At the LAK ΔSCF on r2SCAN geometries level, an O atom (neighbours Zn at 1.93 Å (which has 4 O), Zn at 1.98 Å (4 O), Zn at 2.00 Å (4 O), In at 2.35 Å (5 O); 3.05 Å from the defect) at an O vacancy holding one H (charge +1; as H on metal; the missing O was bonded to 3 In and 1 Zn; nearest metals Zn at 1.9 Å, In at 2.1 Å, In at 2.2 Å, In at 2.8 Å and Zn at 3.0 Å) in amorphous InGaZnO_x (In/Ga/Zn molar ratio 5/1/3) (remark: not checked against measurements; a learned potential made the glass; without the cell's charged background, about 0.2 eV higher per unit of positive charge) shows an O 1s XPS binding energy shift vs. the mean over O atoms in the defect-free film of -0.36 eV. At the LAK ΔSCF on r2SCAN geometries level, an O atom (neighbours In at 2.11 Å (which has 5 O), In at 2.12 Å (6 O), In at 2.15 Å (4 O); 2.46 Å from the defect) at interstitial H (charge -1; as H on metal; nearest metals In at 1.9 Å, In at 2.0 Å, In at 2.6 Å, In at 3.2 Å and In at 3.5 Å) in amorphous oxide of In and Zn in the atomic ratio 1:1 (remark: not checked against measurements; a learned potential made the glass; usually not the lowest form at this charge; without the cell's charged background, about 0.2 eV higher per unit of positive charge) shows an O 1s XPS binding energy shift vs. the mean over O atoms in the defect-free film of -0.41 eV. At the r2SCAN ΔSCF level, the (Ge_La–Si_La) defect complex in hexagonal La2O3 (P-3m1) (charge 0, atom: O with 1 Si at 1.64 Å and 3 La at 2.53 to 3.26 Å, 1.6 Å from the defect) (remark: such values missed their lab check) shows an O 1s XPS chemical shift vs. the equivalent site in the defect-free crystal of 0.80 eV, an O 1s core-level binding energy shift relative to the average over O sites in the perfect crystal of 0.94 eV, an initial-state component of the oxygen 1s XPS chemical shift, referenced to the same crystallographic site in the defect-free host of 0.16 eV and a final-state term of the O 1s CLS (referenced to the equivalent site in the defect-free bulk) of 0.64 eV. According to r2SCAN ΔSCF, an O atom (of a hydroxyl; neighbours In at 2.21 Å (which has 6 O), In at 2.30 Å (5 O), In at 2.37 Å (6 O); H at 0.970 Å; 0.97 Å from the defect) at interstitial H (charge +1; as a hydroxyl; nearest metals In at 2.6 Å, In at 2.6 Å, In at 2.9 Å, In at 3.4 Å and In at 3.5 Å) in amorphous oxide of In and Zn in the atomic ratio 2:1 (remark: a learned potential made the glass; without the cell's charged background, about 0.2 eV higher per unit of positive charge) has an O 1s XPS binding energy shift vs. the mean over O atoms in the defect-free film of 1.86 eV.